DFT results

Within r2SCAN meta-GGA, Mn occupying a Ni site at the coincidence-site-lattice Σ5 (310)[001] symmetric tilt boundary in fluorite NiSi₂ (site of lowest segregation energy, one solute atom per 0.92 nm²) is found to have a smallest Mn-Si spacing around the Mn solute of 2.27 Å, a Bader charge on the Mn solute atom of -0.44 e, a Hirshfeld-projected local moment on the Mn impurity atom of 0.00 μB and a V_Voronoi of the Mn solute of 10.6 Å³.